With r²SCAN with HSE06 band edges, we obtain for the F interstitial (F_i) in alpha-Ga2O3 (remark: a lower state may be missing; a charge may not be stable; the host's gap may be too narrow; the carriers probably lie mostly on the host's atoms; the guest may have taken a host atom's site) a (+3/+2) defect level above the top of the valence band of 0.82 eV, a (+3/+2) defect level below the bottom of the conduction band of 3.81 eV, a (+2/+1) defect level above the top of the valence band of 0.98 eV and a (+2/+1) defect level below the bottom of the conduction band of 3.66 eV.

With dielectric-dependent range-separated hybrid r²SCAN, we obtain for free-standing GaTe monolayer with Sb at the Ga site (remark: such values missed their lab check) a (+1/0) defect level above the top of the valence band of 0.92 eV, a (+1/0) defect level below the bottom of the conduction band of 1.92 eV, a (+1/0) transition level referenced to vacuum of -5.17 eV, a (0/-1) defect level above the top of the valence band of 2.29 eV, a (0/-1) defect level below the bottom of the conduction band of 0.54 eV and a (0/-1) transition level referenced to vacuum of -3.80 eV.

With HSE06, we obtain for an Fe atom at an interstitial site inside a suspended 1T-SnS2 monolayer (remark: the same atoms are lower as another defect; such values missed their lab check) a (+1/0) defect level above the top of the valence band of 1.73 eV, a (+1/0) defect level below the bottom of the conduction band of 0.79 eV and a (+1/0) transition level referenced to vacuum of -5.71 eV.

With HSE06, we obtain for O at an interstitial site in amorphous In-Ga oxide (In:Ga = 1:5 at. ratio) (site hosting a peroxo group at defect charge 0, one O having Ga and In neighbors at 1.88 and 2.13 Å respectively, its partner two Ga at 1.96 and 1.98 Å) (remark: a learned potential made the glass; not checked against measurements, and a related check on crystals missed; one site in one model) a (0/-2) defect level above the top of the valence band of 1.90 eV.

Calculations on a P atom occupying a Ga lattice site (P_Ga) in CuAu-ordered Ga0.5Al0.5As (chemically ordered alloy) with G0W0 from r²SCAN + r²SCAN relaxation energies (remark: not converged with the cell's size; not checked against measurements) yield a (+2/+1) defect level above the top of the valence band of 0.79 eV, a (+1/0) defect level above the top of the valence band of 1.12 eV and a (0/-1) defect level above the top of the valence band of 1.79 eV.

Calculations on the As interstitial (As_i) in 2H-MoSe2 with HSE06 (remark: a lower state may be missing; a charge may not be stable; this method missed its lab check) yield a (+3/+2) defect level above the top of the valence band of 0.02 eV, a (+3/+2) defect level below the bottom of the conduction band of 1.39 eV, a (+2/0) defect level above the top of the valence band of 0.21 eV and a (+2/0) defect level below the bottom of the conduction band of 1.20 eV.

Calculations on a Ge atom occupying a Cd lattice site (Ge_Cd) in wurtzite CdS with HSE06 yield a (+2/0) defect level above the top of the valence band of 1.50 eV and a (+2/0) defect level below the bottom of the conduction band of 0.73 eV.

With HSE06, we obtain for As on Si's site in Si2ON2 in Cmc21 (remark: the host's gap may be too narrow; this method missed its lab check) a (+1/-1) defect level above the top of the valence band of 3.66 eV, a (+1/-1) defect level below the bottom of the conduction band of 2.93 eV, a (-1/-3) defect level above the top of the valence band of 5.60 eV and a (-1/-3) defect level below the bottom of the conduction band of 1.00 eV.

Calculations on an O-site vacancy (V_O) in monoclinic HfO2 (4-fold Hf-coordinated O site, mean distance 2.20 Å, total magnetic moment 1 μB for q = +1 and 0 μB for q = 0, metastable configuration for q = +1) with DD-r²SCAN yield a (+1/0) defect level above the top of the valence band of 4.19 eV and a (+1/0) defect level below the bottom of the conduction band of 2.39 eV.

Calculations on interstitial N in HfZrO4 in P-1 (an ordered alloy) with HSE06 (remark: a lower state may be missing; the guest may have taken a host atom's site; the host's gap may be too narrow; this method missed its lab check) yield a (-1/-3) defect level above the top of the valence band of 3.65 eV and a (-1/-3) defect level below the bottom of the conduction band of 1.80 eV.

With G0W0 from r²SCAN + r²SCAN relaxation energies, we obtain for an Ag atom occupying a Ge lattice site (Ag_Ge) in ordered Ge0.25Si0.75 in P-4m2, tetragonal (chemically ordered alloy) (remark: less sure for a partly filled d or f shell; not converged with the cell's size; not checked against measurements) a (0/-1) defect level above the top of the valence band of 0.67 eV.

Calculations on the Al interstitial (Al_i) in Si with r²SCAN with HSE06 band edges + a hydrogenic model with r²SCAN's band mass (remark: a lower state may be missing) yield a (+1/0) defect level above the top of the valence band of 1.11 eV and a (+1/0) defect level below the bottom of the conduction band of 0.03 eV. As measured, Si (Fd-3m) has a defect level above the valence band of 0.17 eV (for Al, donor, interstitial, after irradiation).

Calculations on an extra Zn atom in amorphous Si4O5N2 (mean over cells' lowest sites) with r²SCAN (remark: not checked against measurements; a learned potential made the glass; charge or spin leaves the guest in some cells) yield a (+2/+1) defect level above the top of the valence band of 1.30 eV and a (+1/0) defect level above the top of the valence band of 1.67 eV.

With rev-vdW-DF2, we obtain for an adatom of O on free-standing monolayer ZrNCl (β) (remark: the same atoms are lower as another defect; one charge is never the lowest in HSE06 (negative U); such values missed their lab check) a (0/-1) defect level above the top of the valence band of 2.03 eV, a (0/-1) defect level below the bottom of the conduction band of -0.12 eV and a (0/-1) transition level referenced to vacuum of -4.84 eV.

With DD-RSH-CAM + a hydrogenic model with r²SCAN's band mass, we obtain for a Sc atom occupying a C lattice site (Sc_C) in 3C-SiC (remark: less sure for a partly filled d or f shell; this method missed its lab check) a (+1/0) defect level above the top of the valence band of 2.40 eV and a (+1/0) defect level below the bottom of the conduction band of 0.04 eV.

Calculations on interstitial Si in alpha-quartz SiO2 in P3221 (net spin 0 μB at charge +4 and 1 μB at charge +3, in a metastable form at charge +3) with HISS (remark: one charge is never the lowest (negative U); an unsure charge correction; this method missed its lab check) yield a (+4/+3) defect level above the top of the valence band of 3.87 eV and a (+4/+3) defect level below the bottom of the conduction band of 5.10 eV.

Calculations on O interstitial in amorphous In-Ga-Zn-O (In:Ga:Zn = 1:3:6) (at a site where it rests at charge 0 as a peroxide ion, with O bonded to Ga at 1.93 Å, Ga at 1.95 Å, and O bonded to Zn at 1.97 Å, Zn at 2.05 Å) with HSE06 (remark: a learned potential made the glass; not checked against measurements, and a related check on crystals missed; one site in one model) yield a (0/-2) defect level above the top of the valence band of 1.66 eV.

With HSE06, we obtain for the Ru interstitial (Ru_i) in α-Al2O3 in R-3c, rhombohedral (total magnetic moment 2 μB for q = +4 and 1 μB for q = +3) (remark: the same atoms are lower as another defect; it has rearranged away from the named sites; an unsure charge correction) a (+4/+3) defect level above the top of the valence band of 1.00 eV and a (+4/+3) defect level below the bottom of the conduction band of 7.12 eV.

Calculations on Sn on Si's site in β-Si3N4 in P63/m (net spin 1 μB at charge -1 and 0 μB at charge -2) with HSE06 (remark: one charge is never the lowest (negative U); it has rearranged away from the named sites) yield a (-1/-2) defect level above the top of the valence band of 3.32 eV and a (-1/-2) defect level below the bottom of the conduction band of 2.44 eV.

With r²SCAN with HSE06 band edges, we obtain for a Ru atom occupying a Ga lattice site (Ru_Ga) in GaN (remark: less sure for a partly filled d or f shell; the host's gap may be too narrow) a (+2/+1) defect level above the top of the valence band of 0.71 eV and a (+2/+1) defect level below the bottom of the conduction band of 2.50 eV.

Calculations on interstitial H next to interstitial H in zinc-blende ZnS in F-43m (in its lowest form at each charge) with DD-r²SCAN (remark: the pair may not be bound; not checked against measurements) yield a (+2/0) defect level above the top of the valence band of 0.88 eV, a dε(+2/0)/dP, referenced to the VBM of -67 meV/GPa and a pressure coefficient of EC − ε(+2/0) of 129 meV/GPa.

Calculations on the H interstitial (H_i) in FeSi-type RuSi with r²SCAN with HSE06 band edges + a hydrogenic model with r²SCAN's band mass (remark: an unsure finite-size correction; spin-orbit coupling matters here, and is left out; a level near a band edge may be too shallow; this method missed its lab check) yield a (+1/0) defect level above the top of the valence band of 0.73 eV and a (+1/0) defect level below the bottom of the conduction band of 0.01 eV.

Calculations on a Cr atom occupying an In lattice site (Cr_In) in InP with HSE06 (remark: less sure for a partly filled d or f shell; this method missed its lab check) yield a (+1/0) defect level above the top of the valence band of 0.22 eV, a (+1/0) defect level below the bottom of the conduction band of 1.19 eV, a (0/-1) defect level above the top of the valence band of 0.79 eV and a (0/-1) defect level below the bottom of the conduction band of 0.62 eV. In experiments on InP (F-43m), the defect level above the valence band is 0.56 eV (for Cr, donor, Cr4+/Cr3+, temperature-dependent Hall effect), the defect level above the valence band is 0.56 eV (for Cr, donor, isolated substitutional, temperature-dependent Hall), the defect level above the valence band is 0.96 eV (for Cr, deep acceptor) and the defect level below the conduction band is 0.4 eV (for Cr, deep acceptor, approximate).

With DD-PBE0 on r²SCAN geometries, we obtain for an Mg atom inserted into amorphous MgAl2O4 (averaged over the lowest-energy site in each cell) (remark: not checked against measurements; a learned potential made the glass; a charge between them is left out, as it didn't stay on the guest) a (+2/0) defect level above the top of the valence band of 5.50 eV.

Calculations on the Cr interstitial (Cr_i) in GaP with DD-RSH-CAM (remark: a lower state may be missing; a less sure level; less sure for a partly filled d or f shell; a charge may not be stable; this method missed its lab check) yield a (+2/+1) defect level above the top of the valence band of 0.13 eV and a (+2/+1) defect level below the bottom of the conduction band of 2.19 eV.

Calculations on an As atom occupying a Ge lattice site (As_Ge) in ordered GeSe0.75S0.25 in P-1, triclinic (at the 2i position of the ordered alloy, a site surrounded by 1 S and 2 Se atoms at 2.53 Å on average) with HSE06 (remark: this method missed its lab check) yield a (+1/-1) defect level above the top of the valence band of 0.91 eV and a (+1/-1) defect level below the bottom of the conduction band of 0.56 eV.

Calculations on a Ru atom occupying an Al lattice site (Ru_Al) in AlAs with G0W0 from r²SCAN + r²SCAN relaxation energies (remark: less sure for a partly filled d or f shell; not converged with the cell's size; not checked against measurements) yield a (+1/0) defect level above the top of the valence band of 1.14 eV.

With HSE06, we obtain for a vacancy of O next to interstitial H in InGaZnO4 in P2/m (with its cations ordered, on the O site with 3 In + 1 Zn neighbours at a mean 2.12 Å, net spin 1 μB at charge +2 and 0 μB at charge +1, in a metastable form at charge +1) (remark: one charge is never the lowest (negative U); the pair isn't bound at some charges) a (+2/+1) defect level above the top of the valence band of 2.24 eV and a (+2/+1) defect level below the bottom of the conduction band of 0.78 eV.

With r²SCAN+rVV10 + SOC, we obtain for a vanadium substituent on the S sublattice of unsupported monolayer 2H-MoS2 (remark: such values missed their lab check) a (+1/0) defect level above the top of the valence band of 0.28 eV, a (+1/0) defect level below the bottom of the conduction band of 1.45 eV, a (+1/0) transition level referenced to vacuum of -5.85 eV, a (0/-1) defect level above the top of the valence band of 1.61 eV, a (0/-1) defect level below the bottom of the conduction band of 0.12 eV and a (0/-1) transition level referenced to vacuum of -4.51 eV.

With r²SCAN with HSE06 band edges, we obtain for an As atom occupying an Al lattice site (As_Al) in ordered In0.125Al0.875N in Cm, monoclinic (alloy with ordered site occupancy, 2a crystallographic site with 4 adjacent nitrogen atoms, 1.91 Å away on average) (remark: the host's gap may be too narrow) a (+2/0) defect level above the top of the valence band of 2.81 eV and a (+2/0) defect level below the bottom of the conduction band of 1.72 eV.

Calculations on interstitial Ta in zinc-blende GaAs in F-43m with r²SCAN with HSE06 band edges (remark: a lower state may be missing; spin-orbit coupling matters here, and is left out; less sure for a partly filled d or f shell) yield a (+2/+1) defect level above the top of the valence band of 0.82 eV, a (+2/+1) defect level below the bottom of the conduction band of 0.54 eV, a (+1/0) defect level above the top of the valence band of 1.19 eV and a (+1/0) defect level below the bottom of the conduction band of 0.16 eV.

Calculations on C on N's site in wurtzite InN in P63mc with HSE06 (remark: an unsure finite-size correction; this method missed its lab check) yield a (0/-1) defect level above the top of the valence band of 0.51 eV and a (0/-1) defect level below the bottom of the conduction band of 0.16 eV.